Sr3VN3 [Cmcm] by hybrid DFT (HSE06) → calculated maximum bandgap in the neighbourhood of the Fermi energy 1.788 eV, calculated occupied-unoccupied gap 1.788 eV